Computed values

Compound  Symmetry  System  Theory  Remark  Relative volume change at 0.8% mean linear strain [%]  Relative volume change at 2% mean linear strain [%]  Relative volume change at 4% mean linear strain [%]  Relative volume change at 6% mean linear strain [%]  Relative volume change at 8% mean linear strain [%]  Relative volume change at 10% mean linear strain [%]
cubic RuAl  Pm-3m  equitriaxial tensile stress state  r²SCAN  run without spin, though a magnetic state lies lower at the highest stress  2.4  6.1  12.5  19.1  26.0  33.1